Simulation summary

We ran PBEsol on Au2CaSi2 [I4/mmm, tetragonal] and found that its density of states within about 0.2 eV of the Fermi energy is 0.276 states/eV per atom.